Calculated properties

1. tetragonal Y2MnPdC (P4/mmm, no. 123): r2SCAN ε″ (interband, 0.5 eV) 36, ε″ (interband, 0.75 eV) 29, ε″ (interband, 1 eV) 22, ε″ (interband, 1.25 eV) 26, ε″ (interband, 1.5 eV) 17, ε″ (interband, 2 eV) 11